Simulation summary

## Ag2CuO(SeO3) (space group P-1)
r2SCAN+rVV10 results
largest atomic moment: 0.58 μB
magnetisation: 0.00 T
lead of parallel spins over the best other order: -52 meV per magnetic atom

## La3V4O12 (space group P21/m)
r²SCAN results
largest atomic moment: 0.91 μB
magnetisation: 0.00 T
size of the spin polarisation at Fermi level: 1 %

## SrLaCu2O4 (space group Pmma)
HSE06 results
largest atomic moment: 0.67 μB
magnetisation: 0.00 T
lead of parallel spins over the best other order: -201 meV per magnetic atom

## CoMn2O5 (space group P-1)
r2SCAN+U results
largest atomic moment: 2.59 μB
magnetisation: 0.43 T
lead of parallel spins over the best other order: -42 meV per magnetic atom

## HoFeC2 (space group Amm2)
r²SCAN results
remark: 4f moments left out
largest atomic moment: 1.65 μB
magnetisation: 0.00 T
size of the spin polarisation at Fermi level: 0.00 %
lead of parallel spins over the best other order: -11 meV per magnetic atom

## LiCa5CoPd3N2 (space group Pmm2)
r²SCAN results
largest atomic moment: 1.34 μB
magnetisation: 0.00 T
size of the spin polarisation at Fermi level: 0.00 %
lead of parallel spins over the best other order: -271 meV per magnetic atom

## Co2GaB (space group Cmcm)
r²SCAN results
largest atomic moment: 1.67 μB
magnetisation: 0.67 T
size of the spin polarisation at Fermi level: 29 %
lead of parallel spins over the best other order: 14 meV per magnetic atom

## Mg7ZnCo8N8 (space group P-4m2)
r²SCAN results
largest atomic moment: 1.41 μB
magnetisation: 0.00 T
size of the spin polarisation at Fermi level: 0.00 %
lead of parallel spins over the best other order: -93 meV per magnetic atom

## Ba2CuNbO6 (space group I41/amd)
r²SCAN results
largest atomic moment: 0.79 μB
magnetisation: 0.00 T
lead of parallel spins over the best other order: -103 meV per magnetic atom

## Fe3GaSb2 (space group P6/mmm)
r²SCAN results
largest atomic moment: 2.61 μB
magnetisation: 0.79 T
size of the spin polarisation at Fermi level: 26 %
lead of parallel spins over the best other order: 55 meV per magnetic atom

## Fe3MoO6 (space group R3)
r2SCAN+U results
remark: the magnetic order is undecided
largest atomic moment: 3.95 μB
magnetisation: 0.00 T
lead of parallel spins over the best other order: -207 meV per magnetic atom

## TlFeTe2 (space group I-4m2)
r2SCAN+rVV10 results
largest atomic moment: 3.35 μB
magnetisation: 0.00 T
lead of parallel spins over the best other order: -376 meV per magnetic atom

## Na2MnP5O15 (space group P21/m)
r2SCAN+U results
largest atomic moment: 3.37 μB
magnetisation: 0.00 T
lead of parallel spins over the best other order: -3 meV per magnetic atom

## LiNbO3-type FeInO3
r²SCAN results
largest atomic moment: 3.79 μB
magnetisation: 0.00 T
lead of parallel spins over the best other order: -223 meV per magnetic atom

## ZrV2O5 (space group Pnma)
r2SCAN+U results
largest atomic moment: 1.45 μB
magnetisation: 0.00 T
lead of parallel spins over the best other order: -24 meV per magnetic atom

## Mo3Mn2C (space group I4/mmm)
r²SCAN results
largest atomic moment: 3.44 μB
magnetisation: 0.00 T
size of the spin polarisation at Fermi level: 0.00 %
lead of parallel spins over the best other order: -82 meV per magnetic atom